{"formula": "Ge(100)-(2×1), with one Cl on each dimer atom", "case": "etch step (*Ge)GeCl3 + Cl(g) → *Ge• + GeCl4(g) (Cl• breaking the last Ge-Ge back bond; once the site has reacted with 2 Cl2), 1.28 nm² cell", "xc": "transition-state theory on rev-vdW-DF2//r2SCAN+rVV10", "remark": "r2SCAN+rVV10 missed its lab check on barriers; includes the strain of a crowded layer; semilocal DFT tends to lower or remove radicals' barriers", "log10 of the rate constant of crossing the barrier in s⁻¹ (from the adsorbed state, 25 °C)": 8.7, "log10 of the rate constant of crossing the barrier in s⁻¹ (from the adsorbed state, 250 °C)": 10.2, "log10 of the rate constant of crossing the barrier in s⁻¹ (from the adsorbed state, 600 °C)": 11.0}
{"formula": "Cl-terminated Si0.5Ge0.5(001)-(2×1), pseudomorphically strained to Si (−2.0%)", "case": "reaction SiCl2(g) + Cl* → SiCl3* (insertion in a surface bond) at a surface Si atom, 2.36 nm² cell", "xc": "transition-state theory on ωB97M-V//r2SCAN+rVV10 with a CCSD(T) cluster correction", "remark": "not checked against measurements; one random arrangement of the alloy", "log10 of the rate constant of crossing the barrier in s⁻¹ (from the adsorbed state, 800 °C)": 9.0}
{"formula": "α-cristobalite SiO2(101) with single silanols (one OH per surface Si) at 4.9 per nm²", "case": "reaction O-HfCl3* + glycol → O-HfCl2(OCH2CH2OH)* + HCl (co-reactant's ligand exchange; following O-H* + HfCl4 → O-HfCl3* + HCl; the grafted Hf is bonded to one O and one OH of the surface), 1.63 nm² cell", "xc": "transition-state theory on rev-vdW-DF2//r2SCAN+rVV10", "remark": "r2SCAN+rVV10 missed its lab check on barriers; a lower path may exist; the products lie above the transition state", "log10 of the rate constant of crossing the barrier in s⁻¹ (from the adsorbed state, 100 °C)": 4.6, "log10 of the rate constant of crossing the barrier in s⁻¹ (from the adsorbed state, 200 °C)": 6.2, "log10 of the rate constant of crossing the barrier in s⁻¹ (from the adsorbed state, 300 °C)": 7.3, "log10 of the rate constant of crossing the barrier in s⁻¹ (from the adsorbed state, 400 °C)": 8.0}
{"formula": "hydroxylated wurtzite ZnO(0001), with 5.6 bridging OH per nm²", "case": "reaction O-H* + O-GaMe2* → (O)2GaMe* + CH4 (later ligand exchange; following O-H* + GaMe3 → O-GaMe2* + CH4; the grafted Ga is bonded to one O and one OH of the surface), 1.08 nm² cell", "xc": "transition-state theory on RPBE//r2SCAN+rVV10", "remark": "r2SCAN+rVV10 missed its lab check on barriers; may be largely strain; the polar slab has an unscreened field", "log10 of the rate constant of crossing the barrier in s⁻¹ (from an intermediate, 100 °C)": -3.0, "log10 of the rate constant of crossing the barrier in s⁻¹ (from an intermediate, 200 °C)": 0.2, "log10 of the rate constant of crossing the barrier in s⁻¹ (from an intermediate, 300 °C)": 2.3, "log10 of the rate constant of crossing the barrier in s⁻¹ (from an intermediate, 400 °C)": 3.8}
{"formula": "clean Si(111)-2×2 with adatoms", "case": "reaction Ga(CH3)3(g) → Ga(CH3)2* + CH3* (dissociative adsorption; Ga(CH3)2 goes to the Si rest atom and CH3 to the Si adatom) at an adatom and the nearest rest atom (bare Si and bare Si), 1.54 nm² cell", "xc": "transition-state theory on HSE06-D3(BJ)//r2SCAN+rVV10", "remark": "r2SCAN+rVV10 missed its lab check on barriers", "log10 of the rate constant of crossing the barrier in s⁻¹ (from the adsorbed state, 400 °C)": 11.6, "log10 of the rate constant of crossing the barrier in s⁻¹ (from the adsorbed state, 600 °C)": 11.9, "log10 of the rate constant of crossing the barrier in s⁻¹ (from the adsorbed state, 800 °C)": 12.1, "log10 of the rate constant of crossing the barrier in s⁻¹ (from the adsorbed state, 1000 °C)": 12.2}
{"formula": "clean GaP (110) facet", "case": "reaction As (adatom) + P (top layer) → As (top layer) + P (adatom) (an adatom's exchange into the top layer), 1.25 nm² cell", "xc": "transition-state theory on RPBE//r2SCAN+rVV10", "remark": "not checked against measurements; a lower path may exist", "log10 of the rate constant of crossing the barrier in s⁻¹ (400 °C)": 3.8, "log10 of the rate constant of crossing the barrier in s⁻¹ (550 °C)": 5.4, "log10 of the rate constant of crossing the barrier in s⁻¹ (700 °C)": 6.5}
{"formula": "clean Si(001)-2×1 at an in-plane strain of −1.5%", "case": "reaction Bi (second layer) + Si (top layer) → Bi (top layer) + Si (second layer) (direct exchange between the top two layers; the two bonded atoms swap places directly, with no adatom or vacancy to help), 2.29 nm² cell", "xc": "transition-state theory on RPBE//r2SCAN+rVV10", "remark": "not checked against measurements", "log10 of the rate constant of crossing the barrier in s⁻¹ (from an intermediate, 400 °C)": 10.2, "log10 of the rate constant of crossing the barrier in s⁻¹ (from an intermediate, 600 °C)": 10.9, "log10 of the rate constant of crossing the barrier in s⁻¹ (from an intermediate, 800 °C)": 11.4, "log10 of the rate constant of crossing the barrier in s⁻¹ (from an intermediate, 1000 °C)": 11.7}
{"formula": "amorphous Al2O3 slab with an areal density of 7.2 OH per nm²", "case": "etch step *Al + *OH + HF(g) + H2O(g) → *Al-F + H2O(g) + H2O(g) (HF turning OH into H2O, with H2O as the proton's relay), 1.11 nm² cell", "xc": "transition-state theory on HSE06-D3(BJ)//r2SCAN+rVV10", "remark": "not checked against measurements; a lower path may exist; one patch of a glass that a learned potential made; the products lie above the transition state; the surface is metastable, as it has a lower form", "log10 of the rate constant of crossing the barrier in s⁻¹ (from the adsorbed state, 25 °C)": 3.7, "log10 of the rate constant of crossing the barrier in s⁻¹ (from the adsorbed state, 250 °C)": 7.5, "log10 of the rate constant of crossing the barrier in s⁻¹ (from the adsorbed state, 600 °C)": 9.5}
{"formula": "2×1 H/Si(001) surface with one Sb atom dimerized with the first atom", "case": "reaction H* + H* → H2(g) (recombinative desorption) at neighbouring atoms of two dimers in one row (Si-H and Si-H), no H on Sb, 2.36 nm² cell", "xc": "transition-state theory on RPBE//r2SCAN+rVV10", "remark": "r2SCAN+rVV10 missed its lab check on barriers", "log10 of the rate constant of crossing the barrier in s⁻¹ (400 °C)": -1.7, "log10 of the rate constant of crossing the barrier in s⁻¹ (600 °C)": 2.0, "log10 of the rate constant of crossing the barrier in s⁻¹ (800 °C)": 4.3, "log10 of the rate constant of crossing the barrier in s⁻¹ (1000 °C)": 5.8}
{"formula": "hydroxylated rutile SnO2(110) with 4.7 terminal OH and 4.7 bridging OH per nm²", "case": "reaction O-InMe2* + H2O → O-InMe(OH)* + CH4 (co-reactant's ligand exchange; following O-H* + InMe3 → O-InMe2* + CH4; the grafted In is bonded to one O and one OH of the surface), 1.29 nm² cell", "xc": "transition-state theory on HSE06-D3(BJ)//r2SCAN+rVV10", "remark": "r2SCAN+rVV10 missed its lab check on barriers; a lower path may exist; sensitive to the slab's thickness", "log10 of the rate constant of crossing the barrier in s⁻¹ (from the adsorbed state, 300 °C)": 3.6, "log10 of the rate constant of crossing the barrier in s⁻¹ (from the adsorbed state, 400 °C)": 5.1}
{"formula": "otherwise clean mixed-dimer InP(001)-(2×4) surface", "case": "reaction C2H5* + H* → C2H6(g) (recombinative desorption) at the two atoms of one dimer (In-C2H5 and P-H), 2.77 nm² cell", "xc": "transition-state theory on rev-vdW-DF2//r2SCAN+rVV10", "remark": "r2SCAN+rVV10 missed its lab check on barriers; a higher saddle may lie on the way; the surface rearranged as it relaxed", "log10 of the rate constant of crossing the barrier in s⁻¹ (400 °C)": 2.1, "log10 of the rate constant of crossing the barrier in s⁻¹ (550 °C)": 4.0, "log10 of the rate constant of crossing the barrier in s⁻¹ (700 °C)": 5.4}
{"formula": "H-terminated Si(001)-(2×1) with one C atom in the nearest equivalent surface site not bonded to the reaction site", "case": "reaction H* + H* → H2(g) (recombinative desorption) at neighbouring atoms of two dimers in one row (Si-H and Si-H), 2.36 nm² cell", "xc": "transition-state theory on ωB97M-V//r2SCAN+rVV10", "remark": "r2SCAN+rVV10 missed its lab check on barriers", "log10 of the rate constant of crossing the barrier in s⁻¹ (400 °C)": -7.3, "log10 of the rate constant of crossing the barrier in s⁻¹ (600 °C)": -2.4, "log10 of the rate constant of crossing the barrier in s⁻¹ (800 °C)": 0.6, "log10 of the rate constant of crossing the barrier in s⁻¹ (1000 °C)": 2.7}